Computed values

formula; space group; system; theory; computed band gap Eg [eV]
Sr2HfSe4; P21/m; -; evGW@r2SCAN; 3.6
Co2ZnSi; P4/mmm; (110) facet, film thickness 3.8 Å; optPBE-vdW; 0.0
NaHS; Pmc21; -; GW (G0W0 from HSE06); 6.0
Sc5Bi4Te; I4/m; (100) facet, film thickness 9.3 Å; hybrid DFT (HSE06); 0.0
CuGa2AsSe2; Cmc21; (010) surface, 6.8 Å film; hybrid DFT (HSE06); 1.9
Zr4SiC2P; P-6m2; (11-20) facet, film thickness 8.4 Å; hybrid DFT (HSE06); 0.0
CoPd3; P4/mmm; (110) surface, 7.6 Å film; PBEsol+SOC; 0.0
La8PdSn2; -; (001) film, about 13 Å thick (on the ordered crystal's own axes), with Lu for the outermost La; vdW-DF-cx; 0.0
ordered InSe0.75S0.25; -; atomically thin sheet; hybrid DFT (HSE06); 2.3
RbNaPtC6N6; P312; -; DFT (PBEsol); 5.6
BeHg4Te5; -; film with its surfaces parallel to the (010) planes, thickness t ≈ 9 Å (ordered-cell indices), S substitution at the outermost Te sites; hybrid DFT (HSE06); 1.2
MgN6; Fddd; -; DFT (LDA); 4.2
EuIrSn2; Cmcm; (010) surface, 5.5 Å film; hybrid DFT (HSE06); 0.0
Ti2VTa2C5; Cm; -; hybrid DFT (HSE06); 0.0
ordered Rb0.8K0.2H; R-3m; (11-20) facet, film thickness 4.1 Å; HISS; 3.5
V4AuAsN2; P-6m2; -; hybrid DFT (HSE06); 0.0